Simulation summary

[DFT (r2SCAN)] BaMgO₂(02-21) surface in P3₁21: surface energy σ = 1.10 J/m²
[DFT (r2SCAN)] hexagonal Laves phase ScRu₂: modulus of rigidity = 51.2 GPa, Young's modulus of elasticity = 142 GPa
[DFT (r2SCAN)] CaCoN(101) surface in P4₂/mmc: valence band maximum below the vacuum level = 2.85 eV
[DFT (r2SCAN)] SmNpO₄ in Fddd (remark: 4f levels left out): calculated energy gap = 0.84 eV